Simulation summary

The N_C-V_C associate in 4H-silicon carbide (hexagonal and quasi-cubic C sites, net spin 0 μB at charge +3 and 1 μB at charge +2, metastable configuration at charge +2) was studied in DD-r²SCAN (remark: the pair isn't bound at some charges; such barriers missed their lab check, and real ones can be far lower), where its ΔEb for e⁻ capture (Marcus), initial charge state +3 equals 1.16 eV, its ΔEb for hole capture, q = +2 (classical, from potential energy curves along the configuration coordinate) equals 0.18 eV and its activation barrier for capture of a hole at charge +2, Marcus model equals 0.18 eV.